Calculated properties

formula, system, functional, remark, "ΔE_B(Ga 1s, initial state) with respect to the pristine-film Ga average [eV]", initial-state Ga 1s core-level shift (CLS) from the same atom's binding energy in the pristine structure [eV]
amorphous Ga2O3, "Ga atom (bonded to 5 O; to 6 O without the defect; 3.78 Å from the defect) at an O vacancy (charge 0; the missing O was bonded to 4 Ga; nearest metals Ga at 2.0 Å, Ga at 2.1 Å, Ga at 2.3 Å, Ga at 2.3 Å and Ga at 3.1 Å)", r2SCAN, not checked against measurements; a learned potential made the glass; with the core hole its sign may differ, -0.39, 0.36
amorphous In-Ga oxide (In:Ga = 1:5), "Ga atom (with a share of the trapped electrons; neighbours O at 1.86, 1.91 and 1.98 Å; nearest metal Ga at 2.38 Å; 5.47 Å from the defect) at interstitial H (charge -1; as a hydroxyl; nearest metals Ga at 2.6 Å, Ga at 2.6 Å, Ga at 2.8 Å, Ga at 2.8 Å and In at 3.0 Å)", r2SCAN, "not checked against measurements; a learned potential made the glass; the structure isn't a minimum in HSE06; metals trap two of the electrons, and in HSE06 such forms are almost never as stable as charge +1; includes a lasting rearrangement of the glass; without the cell's charged background, about 0.2 eV higher per unit of positive charge; with the core hole its sign may differ", 0.27, -0.29